With HSE06 ΔSCF on r²SCAN geometries, we obtain for a Zn atom (with a share of the trapped electrons; neighbours O at 1.98, 2.12 and 2.14 Å; nearest metal Zn at 2.57 Å; 1.67 Å from the defect) at an O vacancy (charge 0; the missing O was bonded to 1 In and 2 Zn; nearest metals Zn at 1.7 Å, Zn at 1.7 Å, In at 2.5 Å, Ga at 3.6 Å and Zn at 3.6 Å) in amorphous InGaZnO4 cooled from the melt at 270 K/ps (remark: not checked against measurements; a learned potential made the glass) a zinc 2p core-level binding energy minus its mean value in the film without defects of -0.40 eV.